Simulation summary

triclinic C₈H₁₆N₂O₈S₂ in P-1, triclinic | DD-RSH-CAM | calculated direct band gap 7.033 eV